VHf4C5 (R-3m)
functional: PBEsol
density of states N(E) averaged over approximately E_F ± 0.4 eV: 0.273 states/eV per atom

Cu2NiBa (R-3m), Pd_Cu center, 1 in 16
functional: r2SCAN
energy of substitution: -0.7 eV